DFT results

We ran PET-OMAD-S (machine-learned potential) on ZrSi2O6 in C222 (-2% uniaxial strain along [100]) and found that its E(ε) − E(0) is 2.035 meV atom⁻¹ and its σ (uniaxial, tension positive) is -1.830 GPa.